Calculated properties

Cd2Sb2O7 [C2/m] | HSE | calculated band gap: 2.7 eV
GePb2Te3 [P-3m1], 2 GPa | HSE | volume change: -3.972 %
Na2YBiTe4 [P2/m] | GGA-PBEsol | mean atomic volume: 31 Å³/atom
In4Al4NAs7 [R3m] | r²SCAN (remark: without LO-TO splitting) | maximum zone-center phonon frequency (no LO-TO splitting): 706 1/cm
Ba2CrO4 [I4/mmm] | AM05 | magnetic moment: 0.3 μB per atom
MgLa2Y [P4/mmm] | r²SCAN | calculated band gap: 0.0 eV
YNi2In [R-3m] | GGA-PBEsol | Debye temperature derived from elastic moduli: 281.4 K
Lu2Si2O7 [Fd-3m] | r²SCAN (remark: doubtful: two programs disagree under PBEsol) | D_calc: 7.999 g/cc [observed: Lu2Si2O7 (thortveitite type, monoclinic, C2/m): density = 6.23 g/cm³]
Ba3V2O8 [R-3m], ε_[1-100] = -0.75%, uniaxial | r²SCAN | lowest zone-center optical phonon frequency (negative if imaginary): 41.26 1/cm | direction-averaged optical dielectric constant: 3.686 | long-wavelength refractive index n∞ averaged over polarisation directions: 1.920
Ca2ThS4 [Cmmm], under uniaxial strain of -4.5% in the [001] direction, other dimensions fixed | r²SCAN | avg. NN distance rNN: 2.783 Å | shortest Th–neighbor distance in the first coordination shell: 2.759 Å | distance from thorium to the furthest atom in its first coordination sphere: 2.783 Å
powellite (CaMoO4), (001)-plane biaxial strain: +1% | GGA-PBEsol | lowest zone-center optical phonon frequency (negative if imaginary): 109.3 1/cm | direction-averaged optical dielectric constant: 4.045 | long-wavelength refractive index n∞ averaged over polarisation directions: 2.011 | Δn (ne − no): 0.008 [observed: unstrained CaMoO4 (powellite, I41/a): size of the birefringence = 0.011 (at 589 nm); unstrained CaMoO4 (powellite, tetragonal, I41/a): refractive index = 1.974 (at 589 nm)]
Ga3AlPAs3 [Pmm2], (001)-plane biaxial strain: +1.5% | GGA-PBEsol (remark: doubtful) | static dielectric constant ε0: 14
HgGaBr4 [P-1] | r²SCAN+D3(BJ) | E_f: -1.0 eV per atom
antifluorite Mg2C, (001)-plane biaxial strain: +1.5% | BLYP | total energy per atom referenced to zero strain: 4.966 meV atom⁻¹ | avg. in-plane stress (+ = tension): 3.744 GPa
Mg4IrAgSn2 [P-6m2] | GGA-PBEsol | E_f: -0.3 eV per atom
SnIn2Se4 [R-3m] | LDA | E_f: -0.5 eV per atom